First-principles data

Crystal	Symmetry	System	Functional	Remark	Result
Ir$_2$Si	P6$_3$/mmc	at a pressure of 10 GPa	DFT-r2SCAN	without LO-TO splitting	maximum zone-center phonon frequency (no LO-TO splitting) 382 1/cm
Hg$_2$Zn$_3$S$_4$Se	Imm2	+4.5% shear, axes [100] and [010]	DFT-PBEsol	-	average electron effective mass 0.07 m_e
YInAl$_2$O$_6$	R32	-	DFT-PBE	-	volume 10.3 Å³/atom
AuPd9In2	Cmmm	at 6 GPa	DFT-PBE	-	calculated band gap 0.00 eV
ordered WGe$_{0.5}$Si$_{1.5}$	I4$_1$md	-	MACE-MPA-0 (machine-learned potential)	-	volume 13.9 Å³/atom
CoNi2Si6	I4/mmm	+2.25% shear strain between [001] and [100]	RPBE	-	DOS within ~0.2 eV of E$_F$ 0.172 states/eV per atom
NiAg	R$\bar{3}$m	-	AM05	doubtful: it includes the strain energy of another functional's geometry	heat of formation 0.31 eV atom⁻¹
ordered Mg$_{0.5}$Zn$_{0.5}$O	R3m	(0001) biaxial strain, ε = +2.4%	PBEsol+D3(BJ)	-	volume 12.0 Å³/atom